{"formula": "rhombohedral Rh2Pt3Cu2", "sg": "R3m", "case": "at 16 gigapascals", "xc": "DFT-r2SCAN", "DOS near E_F (about ±0.2 eV) [states/eV per atom]": 1.125}
{"formula": "tetragonal NdCuIn3", "sg": "I4mm", "xc": "PBEsol+SOC", "DOS near E_F (about ±0.2 eV) [states/eV per atom]": 1.300, "largest local magnetic moment (spin contribution) [μB]": 3.132, "max. abs. orbital moment on a single atom [μB]": 2.360}
{"formula": "D022 niobium trialuminide", "xc": "DFT-PBEsol", "DOS near E_F (about ±0.2 eV) [states/eV per atom]": 0.157, "average v_F [10⁵ m/s]": 2.952}
{"formula": "tetragonal WRhNi2", "sg": "I4/mmm", "xc": "DFT-PBEsol", "DOS near E_F (about ±0.2 eV) [states/eV per atom]": 0.705, "average v_F [10⁵ m/s]": 3.266, "G_H [GPa]": 117.7, "Hill-averaged Young's modulus [GPa]": 310.5, "second-order elastic constant C11 [GPa]": 403.5, "second-order elastic constant C12 [GPa]": 257.1}